DFT results

- Be2SiO4 (I-42d), temperature: 300: Boltzmann equation in PET-MAD, on a structure that the potential relaxed and DFT didn't isotropic average of the lattice thermal conductivity κl at 300 K from MLP-based BTE calculations 89.51 W/m·K, phonon thermal conductivity in the direction of highest conductivity at 300 K from Boltzmann transport calculations with an ML potential 89.90 W/m·K, lowest principal lattice thermal conductivity (LTC) at 300 K from a phonon BTE calculation with a machine learning potential (MLP) 88.75 W/m·K, ratio of largest to smallest principal lattice thermal conductivity at 300 K from the phonon Boltzmann equation with a machine-learnt potential 1.01, average lattice thermal conductivity without isotope scattering at 300 K from the Boltzmann transport equation with a machine-learned interatomic potential 90.76 W/m·K, average phonon broadening relative to mode frequency at 300 K from the BTE with a machine-learning force field 0.29 %
- Mg2BeTeSe2 (P3m1), temperature: 300: Boltzmann equation in PET-MAD, on a structure that the potential relaxed and DFT didn't isotropic average of the lattice thermal conductivity κl at 300 K from MLP-based BTE calculations 19.77 W/m·K, phonon thermal conductivity in the direction of highest conductivity at 300 K from Boltzmann transport calculations with an ML potential 22.24 W/m·K, lowest principal lattice thermal conductivity (LTC) at 300 K from a phonon BTE calculation with a machine learning potential (MLP) 14.85 W/m·K, ratio of largest to smallest principal lattice thermal conductivity at 300 K from the phonon Boltzmann equation with a machine-learnt potential 1.50, average lattice thermal conductivity without isotope scattering at 300 K from the Boltzmann transport equation with a machine-learned interatomic potential 21.81 W/m·K, average phonon broadening relative to mode frequency at 300 K from the BTE with a machine-learning force field 0.68 %
- ZnSe (P42/mnm), temperature: 300: Boltzmann equation in PET-MAD, on a structure that the potential relaxed and DFT didn't isotropic average of the lattice thermal conductivity κl at 300 K from MLP-based BTE calculations 7.76 W/m·K, phonon thermal conductivity in the direction of highest conductivity at 300 K from Boltzmann transport calculations with an ML potential 9.90 W/m·K, lowest principal lattice thermal conductivity (LTC) at 300 K from a phonon BTE calculation with a machine learning potential (MLP) 6.70 W/m·K, ratio of largest to smallest principal lattice thermal conductivity at 300 K from the phonon Boltzmann equation with a machine-learnt potential 1.48, average lattice thermal conductivity without isotope scattering at 300 K from the Boltzmann transport equation with a machine-learned interatomic potential 7.99 W/m·K, average phonon broadening relative to mode frequency at 300 K from the BTE with a machine-learning force field 2.13 %; vs measured: ZnSe (F-43m): thermal conductivity 18 W/(m K) (polycrystal, CVD)
- HoNbO3 (Ima2), temperature: 300: Boltzmann equation in PET-OMat, on a structure that the potential relaxed and DFT didn't isotropic average of the lattice thermal conductivity κl at 300 K from MLP-based BTE calculations 16.79 W/m·K, phonon thermal conductivity in the direction of highest conductivity at 300 K from Boltzmann transport calculations with an ML potential 25.51 W/m·K, lowest principal lattice thermal conductivity (LTC) at 300 K from a phonon BTE calculation with a machine learning potential (MLP) 5.10 W/m·K, ratio of largest to smallest principal lattice thermal conductivity at 300 K from the phonon Boltzmann equation with a machine-learnt potential 5.01, average lattice thermal conductivity without isotope scattering at 300 K from the Boltzmann transport equation with a machine-learned interatomic potential 16.81 W/m·K, average phonon broadening relative to mode frequency at 300 K from the BTE with a machine-learning force field 0.84 %
- Lu2Sn2O7 (lutetium stannate) (Fd-3m), temperature: 300: Boltzmann equation in PET-MAD, on a structure that the potential relaxed and DFT didn't isotropic average of the lattice thermal conductivity κl at 300 K from MLP-based BTE calculations 3.02 W/m·K, phonon thermal conductivity in the direction of highest conductivity at 300 K from Boltzmann transport calculations with an ML potential 3.02 W/m·K, lowest principal lattice thermal conductivity (LTC) at 300 K from a phonon BTE calculation with a machine learning potential (MLP) 3.02 W/m·K, ratio of largest to smallest principal lattice thermal conductivity at 300 K from the phonon Boltzmann equation with a machine-learnt potential 1.00, average lattice thermal conductivity without isotope scattering at 300 K from the Boltzmann transport equation with a machine-learned interatomic potential 3.03 W/m·K, average phonon broadening relative to mode frequency at 300 K from the BTE with a machine-learning force field 3.49 %
- MgCo2As2O8 (C2/m), temperature: 300: Boltzmann equation in PET-OMat, on a structure that the potential relaxed and DFT didn't isotropic average of the lattice thermal conductivity κl at 300 K from MLP-based BTE calculations 7.85 W/m·K, phonon thermal conductivity in the direction of highest conductivity at 300 K from Boltzmann transport calculations with an ML potential 8.58 W/m·K, lowest principal lattice thermal conductivity (LTC) at 300 K from a phonon BTE calculation with a machine learning potential (MLP) 7.47 W/m·K, ratio of largest to smallest principal lattice thermal conductivity at 300 K from the phonon Boltzmann equation with a machine-learnt potential 1.15, average lattice thermal conductivity without isotope scattering at 300 K from the Boltzmann transport equation with a machine-learned interatomic potential 7.86 W/m·K, average phonon broadening relative to mode frequency at 300 K from the BTE with a machine-learning force field 1.70 %
- CsSr10SnSb9 (Iba2), temperature: 300: Boltzmann equation in PET-MAD, on a structure that the potential relaxed and DFT didn't isotropic average of the lattice thermal conductivity κl at 300 K from MLP-based BTE calculations 0.32 W/m·K, phonon thermal conductivity in the direction of highest conductivity at 300 K from Boltzmann transport calculations with an ML potential 0.34 W/m·K, lowest principal lattice thermal conductivity (LTC) at 300 K from a phonon BTE calculation with a machine learning potential (MLP) 0.28 W/m·K, ratio of largest to smallest principal lattice thermal conductivity at 300 K from the phonon Boltzmann equation with a machine-learnt potential 1.21, average lattice thermal conductivity without isotope scattering at 300 K from the Boltzmann transport equation with a machine-learned interatomic potential 0.32 W/m·K, average phonon broadening relative to mode frequency at 300 K from the BTE with a machine-learning force field 5.67 %
- K5Na2LiSi8 (P21), temperature: 300: Boltzmann equation in PET-MAD, on a structure that the potential relaxed and DFT didn't isotropic average of the lattice thermal conductivity κl at 300 K from MLP-based BTE calculations 0.40 W/m·K, phonon thermal conductivity in the direction of highest conductivity at 300 K from Boltzmann transport calculations with an ML potential 0.48 W/m·K, lowest principal lattice thermal conductivity (LTC) at 300 K from a phonon BTE calculation with a machine learning potential (MLP) 0.34 W/m·K, ratio of largest to smallest principal lattice thermal conductivity at 300 K from the phonon Boltzmann equation with a machine-learnt potential 1.42, average lattice thermal conductivity without isotope scattering at 300 K from the Boltzmann transport equation with a machine-learned interatomic potential 0.40 W/m·K, average phonon broadening relative to mode frequency at 300 K from the BTE with a machine-learning force field 5.80 %
- Ba5Ca3Hf8O24 (Pmm2), temperature: 300: Boltzmann equation in PET-MAD, on a structure that the potential relaxed and DFT didn't isotropic average of the lattice thermal conductivity κl at 300 K from MLP-based BTE calculations 1.99 W/m·K, phonon thermal conductivity in the direction of highest conductivity at 300 K from Boltzmann transport calculations with an ML potential 2.11 W/m·K, lowest principal lattice thermal conductivity (LTC) at 300 K from a phonon BTE calculation with a machine learning potential (MLP) 1.87 W/m·K, ratio of largest to smallest principal lattice thermal conductivity at 300 K from the phonon Boltzmann equation with a machine-learnt potential 1.13, average lattice thermal conductivity without isotope scattering at 300 K from the Boltzmann transport equation with a machine-learned interatomic potential 1.99 W/m·K, average phonon broadening relative to mode frequency at 300 K from the BTE with a machine-learning force field 4.75 %
- AlTa3V2O12 (I41md), temperature: 300: Boltzmann equation in PET-OMat, on a structure that the potential relaxed and DFT didn't isotropic average of the lattice thermal conductivity κl at 300 K from MLP-based BTE calculations 6.56 W/m·K, average lattice thermal conductivity without isotope scattering at 300 K from the Boltzmann transport equation with a machine-learned interatomic potential 6.56 W/m·K, average phonon broadening relative to mode frequency at 300 K from the BTE with a machine-learning force field 2.09 %, Γ_4ph/Γ_total of heat-carrying modes (300 K, BTE, ML potential) 7.2 %, Λ50 at 300 K (phonon BTE, MLIP) 35.4 nm
- Y2Sc2Te3Se2S2 (P-1), temperature: 300: Boltzmann equation in PET-MAD, on a structure that the potential relaxed and DFT didn't isotropic average of the lattice thermal conductivity κl at 300 K from MLP-based BTE calculations 2.27 W/m·K, phonon thermal conductivity in the direction of highest conductivity at 300 K from Boltzmann transport calculations with an ML potential 3.05 W/m·K, lowest principal lattice thermal conductivity (LTC) at 300 K from a phonon BTE calculation with a machine learning potential (MLP) 1.14 W/m·K, ratio of largest to smallest principal lattice thermal conductivity at 300 K from the phonon Boltzmann equation with a machine-learnt potential 2.66, average lattice thermal conductivity without isotope scattering at 300 K from the Boltzmann transport equation with a machine-learned interatomic potential 2.30 W/m·K, average phonon broadening relative to mode frequency at 300 K from the BTE with a machine-learning force field 2.13 %
- Sr5Fe4SO14 (P1), temperature: 300: Boltzmann equation in PET-OMat, on a structure that the potential relaxed and DFT didn't isotropic average of the lattice thermal conductivity κl at 300 K from MLP-based BTE calculations 0.94 W/m·K, phonon thermal conductivity in the direction of highest conductivity at 300 K from Boltzmann transport calculations with an ML potential 1.06 W/m·K, lowest principal lattice thermal conductivity (LTC) at 300 K from a phonon BTE calculation with a machine learning potential (MLP) 0.78 W/m·K, ratio of largest to smallest principal lattice thermal conductivity at 300 K from the phonon Boltzmann equation with a machine-learnt potential 1.36, average lattice thermal conductivity without isotope scattering at 300 K from the Boltzmann transport equation with a machine-learned interatomic potential 0.94 W/m·K, average phonon broadening relative to mode frequency at 300 K from the BTE with a machine-learning force field 7.53 %
- LiTaO2 (P63/mmc), temperature: 300: Boltzmann equation in PET-MAD, on a structure that the potential relaxed and DFT didn't isotropic average of the lattice thermal conductivity κl at 300 K from MLP-based BTE calculations 22.51 W/m·K, phonon thermal conductivity in the direction of highest conductivity at 300 K from Boltzmann transport calculations with an ML potential 30.04 W/m·K, lowest principal lattice thermal conductivity (LTC) at 300 K from a phonon BTE calculation with a machine learning potential (MLP) 7.45 W/m·K, ratio of largest to smallest principal lattice thermal conductivity at 300 K from the phonon Boltzmann equation with a machine-learnt potential 4.03, average lattice thermal conductivity without isotope scattering at 300 K from the Boltzmann transport equation with a machine-learned interatomic potential 22.59 W/m·K, average phonon broadening relative to mode frequency at 300 K from the BTE with a machine-learning force field 1.92 %
- LiGaGe2N4 (I-4), temperature: 300: Boltzmann equation in PET-MAD, on a structure that the potential relaxed and DFT didn't isotropic average of the lattice thermal conductivity κl at 300 K from MLP-based BTE calculations 69.50 W/m·K, phonon thermal conductivity in the direction of highest conductivity at 300 K from Boltzmann transport calculations with an ML potential 75.88 W/m·K, lowest principal lattice thermal conductivity (LTC) at 300 K from a phonon BTE calculation with a machine learning potential (MLP) 66.31 W/m·K, ratio of largest to smallest principal lattice thermal conductivity at 300 K from the phonon Boltzmann equation with a machine-learnt potential 1.14, average lattice thermal conductivity without isotope scattering at 300 K from the Boltzmann transport equation with a machine-learned interatomic potential 78.96 W/m·K, average phonon broadening relative to mode frequency at 300 K from the BTE with a machine-learning force field 0.33 %
- Cs3BaBiZrTe3 (P21/c), temperature: 300: Boltzmann equation in PET-MAD, on a structure that the potential relaxed and DFT didn't isotropic average of the lattice thermal conductivity κl at 300 K from MLP-based BTE calculations 0.24 W/m·K, phonon thermal conductivity in the direction of highest conductivity at 300 K from Boltzmann transport calculations with an ML potential 0.27 W/m·K, lowest principal lattice thermal conductivity (LTC) at 300 K from a phonon BTE calculation with a machine learning potential (MLP) 0.22 W/m·K, ratio of largest to smallest principal lattice thermal conductivity at 300 K from the phonon Boltzmann equation with a machine-learnt potential 1.21, average lattice thermal conductivity without isotope scattering at 300 K from the Boltzmann transport equation with a machine-learned interatomic potential 0.25 W/m·K, average phonon broadening relative to mode frequency at 300 K from the BTE with a machine-learning force field 4.29 %
- TaVO4 (I41md), temperature: 300, grain: 50: Boltzmann equation in PET-OMat, on a structure that the potential relaxed and DFT didn't isotropic average of the lattice thermal conductivity κl at 300 K from MLP-based BTE calculations 8.75 W/m·K, phonon thermal conductivity in the direction of highest conductivity at 300 K from Boltzmann transport calculations with an ML potential 9.85 W/m·K, lowest principal lattice thermal conductivity (LTC) at 300 K from a phonon BTE calculation with a machine learning potential (MLP) 8.20 W/m·K, ratio of largest to smallest principal lattice thermal conductivity at 300 K from the phonon Boltzmann equation with a machine-learnt potential 1.20, average lattice thermal conductivity without isotope scattering at 300 K from the Boltzmann transport equation with a machine-learned interatomic potential 8.75 W/m·K, average phonon broadening relative to mode frequency at 300 K from the BTE with a machine-learning force field 1.92 %